crystal; case; functional; remark; log10(reaction probability per collision from the gas) at 300 °C, site blocking by the layer ignored
H loss from adsorbed C2H4 to give CH2CH* and H* on the Al/Sc termination of Al3Sc(111) after preadsorption of 13.8 N atoms nm⁻²; 1.16 nm² cell; harmonic transition-state theory on rev-vdW-DF2; "this method missed its lab check on clean surfaces' barriers; the layer has a lower arrangement that the search missed; the barrier may be too high, as the path starts above the reactants' lowest state; the surface itself rearranges; counts from the reactant's rearranged layer; the top may be too high, as its layer is in a higher form than the reactant's; the layer is metastable"; -7.7